Hf4C3N, (110) film, approx. thickness: 11 Å, orientation: {100} (parent cubic basis), substitution: Ge for outermost C by GGA-PBEsol => mean NN distance 2.249 Å, separation of the outermost nuclei along the surface normal 11.61 Å, nearest-neighbor distance between a substituted site and the rest of the film 2.571 Å
Ga2Al2P3Sb (space group P3m1), neutral aluminum-on-antimony antisite defect, 32 atoms per supercell by r²SCAN => average outward movement of the atoms coordinating the defect site -0.078 Å, largest host-atom relaxation distance 0.153 Å